{"compound": "a free-standing (112) film of 7 cation layers cut from tetragonal (P42/nmc) ZrO2", "system": "indexed on a 3.6 × 3.6 × 5.2 Å cell, bare", "method": "r2SCAN+rVV10", "remark": "not checked against measurements; the k-mesh can miss a band edge", "EA (bulk band edge, mean of both faces) [eV]": 2.59}
{"compound": "substrate-free Hf0.5Zr0.5O2 film with a thickness of 8 cation layers, cut parallel to the (101) plane of the polar Pca21 crystal", "system": "polarization along c, alternating Hf and Zr planes, 1 F⁻ adsorbed on the positive surface and as many H⁺ on the negative surface per 37 Å² cell", "method": "r2SCAN+rVV10", "remark": "not checked against measurements; sensitive to the arrangement of H; the k-mesh can miss a band edge", "electron affinity from the bulk CBM at the positive polar surface [eV]": 2.49, "electron affinity χ of the negatively poled surface, referenced to the bulk conduction band minimum [eV]": 1.65}
{"compound": "a free-standing (100) film of 6 cation layers cut from θ (C2/m) Al2O3", "system": "indexed on a 11.8 × 2.9 × 5.6 Å cell, 2×1 cell, with 2 HF taken up on each face per 33 Å² cell", "method": "one-shot HSE06 on r2SCAN+rVV10 orbitals and geometries", "remark": "not checked against measurements; sensitive to the arrangement of H; the k-mesh can miss a band edge", "EA (bulk band edge, mean of both faces) [eV]": 1.37}
{"compound": "substrate-free HfO2 film with a thickness of 8 cation layers, cut parallel to the (111) plane of the polar Pca21 crystal", "system": "P along c, adsorption of 1 OH⁻ on the P+ surface and 1 H⁺ on the P− surface per 45 Å²", "method": "one-shot HSE06 on r2SCAN+rVV10 orbitals and geometries", "remark": "not checked against measurements; sensitive to the arrangement of H; the k-mesh can miss a band edge", "electron affinity from the bulk CBM at the positive polar surface [eV]": 1.65, "electron affinity χ of the negatively poled surface, referenced to the bulk conduction band minimum [eV]": 0.94}
{"compound": "freestanding anatase (I41/amd) TiO2 (112) slab with 6 cation layers", "system": "biaxial strain ε = -2%, bare surfaces", "method": "one-shot HSE06 on r2SCAN+rVV10 orbitals and geometries", "remark": "not checked against measurements; one-shot gaps come out too wide in this compound; the k-mesh can miss a band edge", "EA (bulk band edge, mean of both faces) [eV]": 4.81}
{"compound": "(10-10) slab in vacuum with 6 cation layers cleaved from bulk wurtzite GaN (space group P6_3mc)", "system": "2×1 slab, coverage of 5 H2O per 33 Å² on each face", "method": "one-shot HSE06 on r2SCAN+rVV10 orbitals and geometries", "remark": "not checked against measurements; some molecules are loosely bound and turn easily; sensitive to the arrangement of H; the k-mesh can miss a band edge", "EA (bulk band edge, mean of both faces) [eV]": 4.36}
{"compound": "(10-10) slab in vacuum with 6 cation layers cleaved from bulk wurtzite ZnO (space group P6_3mc)", "system": "2×1 slab, coverage of 2 HCl per 34 Å² on each face", "method": "one-shot HSE06 on r2SCAN+rVV10 orbitals and geometries", "remark": "not checked against measurements; sensitive to the arrangement of H; the k-mesh can miss a band edge", "EA (bulk band edge, mean of both faces) [eV]": 6.10}
{"compound": "a free-standing (111) film of 2 cation layers cut from cubic (fluorite, Fm-3m) CeO2", "system": "bare", "method": "HSE06 on r2SCAN+rVV10 geometries", "remark": "not checked against measurements; the k-mesh can miss a band edge", "EA (bulk band edge, mean of both faces) [eV]": 3.81}
{"compound": "(110) slab in vacuum with 10 cation layers cleaved from bulk rock-salt MgO (space group Fm-3m)", "system": "2×2 cell, with 1 × (O replaced by 2 Cl) on each face per 50 Å² cell", "method": "one-shot HSE06 on r2SCAN+rVV10 orbitals and geometries", "remark": "not checked against measurements; the k-mesh can miss a band edge", "EA (bulk band edge, mean of both faces) [eV]": 1.27}